formula, space group, case, theory, result
Cd3S3Se2Zn2, "Cm, monoclinic", "uniaxial strain ∥ [001]: +2.25%, transverse dimensions constant", DFT (r2SCAN), mean distance to the nearest neighbour 2.465 Å; shortest distance from Se to its first shell of neighbours 2.479 Å; longest distance from Se to its first shell of neighbours 2.687 Å
InNi2, "P63/mmc, hexagonal", at the lattice parameters of Cu2In, DFT (r2SCAN), mean distance to the nearest neighbour 2.583 Å; mean distance from the Ni site to its first shell of neighbours 2.799 Å
LiBiO3, R-3c, "+2% biaxial strain in the (0001) plane, other dimensions held", DFT-PBE, mean distance to the nearest neighbour 2.018 Å; shortest distance from Bi to its first shell of neighbours 2.160 Å; longest distance from Bi to its first shell of neighbours 2.160 Å
LaMnMoO6Tl, "F-43m, cubic", at the lattice parameters of TlMgLaMoO6, DFT-PBE, mean distance to the nearest neighbour 2.140 Å; mean distance from the Mn site to its 6 nearest neighbours 2.051 Å